Formula & Symmetry & System & Theory & Remark & Result \\
\hline
Ru3Pd3Ge2Si & P-6 & - & DFT-PBEsol & - & calculated band gap 0.00 eV \\
LaPdZnPb2 intermetallic & I-4m2 & - & DFT-HSE06 & - & volume 24.8 Å³/atom \\
monoclinic NiW$_{3}$B$_{4}$ & Cm, no. 8 & - & DFT-HSE06 & doubtful: the cell and its end members may not have kept one structure & energy of mixing from WB and NiB in the Cmcm structure 59.23 meV/atom \\
monoclinic Hf$_{3}$TeSe$_{2}$H$_{3}$I$_{3}$ & Cm, no. 8 & - & rVV10 & - & bulk modulus 39 GPa \\
Sr2CoO3 & Immm & - & DFT-PBEsol & - & volume 13.8 Å³/atom \\
tetragonal SrAuCuGe$_{2}$ & I$\bar{4}$m2, no. 119 & biaxial ε$_{∥}$ = +1.5%, (001) plane & PET-OMat-S (machine-learned potential) & without LO-TO splitting & top optical phonon 199 cm-1 \\
tetragonal EuAgSn$_{3}$ & I4mm, no. 107 & - & DFT-PBEsol & - & density 7.667 g/cm³; mean distance to the nearest neighbour 2.871 Å; lattice constant a 4.917 Å; lattice constant c 11.04 Å; mean distance from the Eu site to its 17 nearest neighbours 3.722 Å \\
TiRu2NiAl2 & Cmmm & - & DFT-r2SCAN & - & energy of formation -0.79 eV/atom \\